Computed values

Calculations on SnZnSeTe in P6₃mc, No. 186 with LDA yield a theoretical bandgap energy of 0.48 eV.